DFT results

Calculations on Sr2In3Bi2 in C2/m with r²SCAN+rVV10 yield a states at the Fermi level of 0.41 per eV per atom.
Calculations on C8H10KNO6S in P-1 with r²SCAN+rVV10 yield an energy above hull of 157 meV/atom, a cohesive energy of 4.75 eV/atom and a density of 1.77 g/cm³.
Calculations on YMg5Pt6 in P2/m with r2SCAN yield an interband ε2 (0.5 eV) of 70, an interband ε2 (0.75 eV) of 38, an interband ε2 (1 eV) of 31, an interband ε2 (1.25 eV) of 27, an interband ε2 (1.5 eV) of 26 and an interband ε2 (2 eV) of 18.
Calculations on AgTe3 in I4/mmm with r²SCAN+rVV10 yield a reflectance (450 nm) of 76 %, a reflectance (550 nm) of 74 %, a reflectance (633 nm) of 74 % and a reflectance (650 nm) of 75 %.
Calculations on SrCu4In2 in I4/mcm with r2SCAN yield a states at the Fermi level per eV per atom of its element (Sr 4d) of 0.57, a states at the Fermi level per eV per atom of its element (Cu 3d) of 0.13, a states at the Fermi level per eV per atom of its element (In 5s) of 0.048 and a states at the Fermi level per eV per atom of its element (In 5p) of 0.74.
Calculations on HoNiGe3 in Cmmm with r2SCAN yield an interband ε2 (3 eV) of 15 and an interband ε2 (5 eV) of 11.
Calculations on Sc2AuGa2 in P4/mbm with r2SCAN yield a states at the Fermi level of 0.50 per eV per atom.
Calculations on RbHgPdBr5 in C2/c with r²SCAN+rVV10 yield a calculated least direct gap with spin-orbit coupling of 0.85 eV.
With HSE06, we obtain for Y2Mo2O7 in I4_1/a a calculated band gap of 1.0 eV.
Calculations on La6Ru3Bi in P2_1/m with r2SCAN yield a plasma frequency of 1.64 eV, a rms Fermi velocity of 2.39 ×10⁵ m/s, a resistivity times mean free path of 47.5 ×10⁻¹⁶ Ω m², a lowest plasma frequency of 1.39 eV, a highest plasma frequency of 1.78 eV and a resistivity times mean free path along best axis of 41.8 ×10⁻¹⁶ Ω m².
Calculations on K2NpPuBr8 in P-1 with r²SCAN+rVV10 shifted to the HSE06 gap yield a refractive index at 589 nm (at 33° from a) of 1.70, a refractive index at 589 nm (at 40° from b) of 1.78 and a refractive index at 589 nm (at 23° from c) of 1.82.
With r2SCAN, we obtain for NbCrB in Pnma an elastic constant (C44) of 201 GPa, an elastic constant (C55) of 174 GPa and an elastic constant (C66) of 218 GPa.